First-principles data

O vacancy with added NH near the interface of amorphous HfO2 on amorphous SiO2, d_int = 0.3 Å (in a-HfO2, from interface #1) by hybrid DFT (HSE06) (remark: one site in one model) → net spin moment (charge state -2) 0.00 μB
V_O–2H complex near the interface of a-ZrO2 on a-SiO2, d_int = 1.2 Å (in a-ZrO2, from interface #1) by hybrid DFT (HSE06) (remark: one site in one model) → net spin moment (charge state +2) 0.00 μB
oxygen vacancy near the a-La2O3/a-HfO2 interface, 1.2 Å from interface 1 in a-La2O3, coordinated by 1 Hf and 3 La by hybrid DFT (HSE06) (remark: one site in one model) → net spin moment (charge state -2) 0.00 μB, shortest distance across the vacancy, La-La (charge state -2) 3.42 Å
a Ga vacancy near the interface of Al2SiO5 on GaN(0001), 1.5 Å into the GaN from interface 2, the N face, (000-1), of GaN against Al2SiO5, at a site bonded to 4 N by hybrid DFT (HSE06) (remark: one site in one model) → net spin moment (charge state -2) 1 μB, shortest distance across the vacancy, N-N (charge state -2) 3.34 Å, largest Hirshfeld spin of one atom, on N (charge state -2) 0.77 μB
single Br atom on free-standing 1L h-BN with a four-atom vacancy of one N plus its three first neighbours, at the transition state for permeation by rev-vdW-DF2 on r²SCAN+rVV10 geometries (remark: bonds of the sheet break open; the top is no saddle, but the path's highest minimum) → net spin moment 1 μB, size of the largest atomic moment that opposes the main one (in its PAW sphere) 0.40 μB, size of the largest atomic moment (in its PAW sphere) 0.42 μB
gallium vacancy near the heterointerface of pseudomorphic Al0.5Ga0.5N grown on GaN(0001), in Al0.5Ga0.5N, 1.0 Å from interface 2 (GaN (000-1), N face, against Al0.5Ga0.5N), 4 N neighbours by hybrid DFT (HSE06) (remark: one site in one model) → net spin moment (charge state -2) 1 μB, shortest distance across the vacancy, N-N (charge state -2) 3.46 Å, largest Hirshfeld spin of one atom, on N (charge state -2) 0.73 μB
V_O–N complex near the a-Al2O3/bixbyite In2O3(001) interface, at a depth of 7.3 Å from interface 1 in bixbyite In2O3 by hybrid DFT (HSE06) (remark: one site in one model; the defect moves or rebonds away from this site) → net spin moment (charge state +4) 1 μB, length of the N atom's shortest bond, to O (charge state +4) 1.323 Å, intrinsic atomic orbital (IAO) charge of the N atom (charge state +4) 0.12 e, largest Hirshfeld spin of one atom, on N (charge state +4) 0.56 μB
V_Ge near the HfO2/Ge(001) interface, Ge region, 4.7 Å from its upper (001) boundary with HfO2 (interface no. 1), 4 Ge in the site's first coordination shell by hybrid DFT (HSE06) (remark: one site in one model) → net spin moment (charge state +1) 1 μB, shortest distance across the vacancy, Ge-Ge (charge state +1) 3.44 Å, largest Hirshfeld spin of one atom, on Ge (charge state +1) 0.42 μB